When Ca$_2$LaZn$_2$Si$_2$O$_8$(AsO$_4$) (I4$_1$/acd) is calculated with r2SCAN, the E$_f$ is -2.69 eV/atom.

When YScGe$_2$ (Amm2) is calculated with r2SCAN+rVV10, the calculated electronic band gap is 0.00 eV.